{"compound": "cubic perovskite CaFeO3", "space_group": "Pm-3m", "method": "v2-sregTM", "net magnetization [μB per atom]": 0.69}
{"compound": "D019 Mn₃Ge", "method": "AM05", "net magnetization [μB per atom]": 2.22, "experiment": "Mn3Ge (D0_22, I4/mmm): saturation moment per atom 0.23 μB (298 K, composition Mn3.4Ge)"}
{"compound": "Fe2Co", "space_group": "I4/mmm", "system": "at 4 GPa", "method": "PBEsol+SOC", "net magnetization [μB per atom]": 2.32}
{"compound": "F6 Nb1 Ti1", "space_group": "Fm3̄m", "method": "mTASK", "net magnetization [μB per atom]": 0.38}
{"compound": "B2 Mn2 Pt1", "space_group": "Cmmm", "method": "PBEsol", "remark": "doubtful: it relaxed to a cell whose proportions differ from the given one's by over 8%", "net magnetization [μB per atom]": 0.78}
{"compound": "Mg2 Mn2 Se1 Te3", "space_group": "P4̄m2", "method": "r2SCAN+rVV10", "remark": "not the ground state", "net magnetization [μB per atom]": 1.25}
{"compound": "Ag1 In1 Mn1 Zn1", "space_group": "P4mm", "system": "ε_[110] = -0.75%, uniaxial", "method": "AM05", "net magnetization [μB per atom]": 0.75}
{"compound": "La2 Li1 O6 Ru1", "space_group": "C2/m", "method": "LAK", "remark": "not the ground state", "net magnetization [μB per atom]": 0.30}
{"compound": "NiCN2", "space_group": "Cmcm", "method": "BLYP", "net magnetization [μB per atom]": 0.00}
{"compound": "Cl4 Fr2 I2 Mn1", "space_group": "I4/mmm", "system": "+0.5% isotropic strain within the (001) plane", "method": "TASK", "net magnetization [μB per atom]": 0.33}
{"compound": "Co6 Nb1 Sn3 Zr2", "space_group": "Immm", "method": "r2SCAN", "net magnetization [μB per atom]": 0.58}
{"compound": "Ni1 Ta1", "space_group": "P4/mmm", "system": "fixed TaPt cell", "method": "r2SCAN+rVV10", "net magnetization [μB per atom]": 0.14}
{"compound": "Ni1 Rh2 Sc1", "space_group": "P4/mmm", "system": "fixed ScRh₂Pt cell", "method": "LDA", "net magnetization [μB per atom]": 0.00}
{"compound": "L12 MnPt3", "space_group": "Pm-3m", "method": "PBEsol+SOC", "net magnetization [μB per atom]": 1.04, "experiment": "saturation moment per atom 1.01 μB (Cu3Au type, 0 K, ordered state)"}
{"compound": "Mg4Mn4Si3Ge", "space_group": "I4mm", "system": "+1.5% uniaxial strain along [110], other dimensions held", "method": "rev-vdW-DF2", "remark": "not the ground state; doubtful: the result may owe much to the strain of another method's geometry", "net magnetization [μB per atom]": 0.63}
{"compound": "O6 Pb1 Ru1 Sc2", "space_group": "R3", "method": "r2SCAN", "net magnetization [μB per atom]": 0.20}
{"compound": "Cl2 F2 Mn1", "space_group": "P2/c", "system": "P = 4.5 GPa", "method": "PBEsol", "net magnetization [μB per atom]": 0.60}
{"compound": "Ga2 Mn4 Ta1 V1", "space_group": "I4/mmm", "method": "MS0", "remark": "doubtful", "net magnetization [μB per atom]": 0.49}
{"compound": "F6 Pb1 Rh1", "space_group": "R3̄", "method": "LDA", "net magnetization [μB per atom]": 0.12}
{"compound": "Mn2 V1", "space_group": "C2/m", "method": "LDA", "remark": "doubtful", "net magnetization [μB per atom]": 0.59}
{"compound": "Ni2GeO4", "space_group": "Fd-3m", "method": "vdW-DF2", "net magnetization [μB per atom]": 0.57}
{"compound": "F6 Fe1 In1 Sr1", "space_group": "P3m1", "method": "PBEsol", "net magnetization [μB per atom]": 0.56}
{"compound": "Mn3Si", "space_group": "P63/mmc", "system": "on the lattice of Mn3Ge", "method": "PBEsol", "net magnetization [μB per atom]": 1.12}
{"compound": "Al1 Co1 F6", "space_group": "R3̄", "method": "PBEsol", "net magnetization [μB per atom]": 0.50}
{"compound": "Ga1 In1 Mo2 O8", "space_group": "Imm2", "method": "HSE12", "net magnetization [μB per atom]": 0.17}
{"compound": "Cr1 F6 Zn1", "space_group": "R3̄", "method": "r2SCAN", "net magnetization [μB per atom]": 0.25}
{"compound": "Cr1 Cs2 F5", "space_group": "P4/mmm", "method": "r2SCAN+rVV10", "net magnetization [μB per atom]": 0.00}
{"compound": "Co1 Fe1 Ga1 Rh1", "space_group": "Pmmm", "method": "LDA", "net magnetization [μB per atom]": 1.05}
{"compound": "trichromium silicide", "space_group": "Fm3̄m", "method": "r2SCAN+SOC", "remark": "doubtful", "net magnetization [μB per atom]": 0.50}
{"compound": "Mo3 S2 Se6 V1", "space_group": "P3m1", "method": "r2SCAN+rVV10", "net magnetization [μB per atom]": 0.08}
{"compound": "C1 N4 Ta2 Ti3", "space_group": "P6̄m2", "method": "BEEF-vdW", "net magnetization [μB per atom]": 0.00}
{"compound": "Au1 Fe1 Pd4", "space_group": "Pmmm", "method": "HSE06", "net magnetization [μB per atom]": 0.72}